Crystal, Symmetry, System, Functional, Remark, Total magnetic moment per atom [μB/atom]
NiMn3F8, P2/m, -, PBE+U, -, 0.25
AgCuMn2As2, P-4m2, on the lattice of AgCuMn2P2, DFT (LDA), -, 0.00
VNbO4, I4_1md, -1.5% uniaxial strain parallel to [001], DFT-PBE, -, 0.33
Ga4Fe6Li, R-3m, ε_biax = -4.5% in the (0001) plane, WC, -, 1.01
Cr2GaCuSe6, R3, "uniaxially strained by +1% along [0001], zero transverse strain", DFT-PBEsol, -, 0.43
MoVSe3S, P3m1, at the lattice parameters of WMoSe3S, PBE+D3(BJ), -, 0.15
Na2NiTiO4, P2/m, +0.75% biaxial strain in the (100) plane, DFT-HSE06, -, 0.25
Co4FeCrGe2, R-3m, ε_biax = -1% in the (0001) plane, DFT-PBEsol, -, 1.24
PtVSi, F-43m, at the lattice parameters of VNiSi, AM05, -, 0.29
Ag3V4LaO12, C2/m, -, DFT-r2SCAN, -, 0.00
MgNiO2, C2/m, +1.5% biaxial strain in the (001) plane, WC+U, -, 0.50
TiKH3, Pm-3m, -, DFT-r2SCAN, not the ground state, 0.00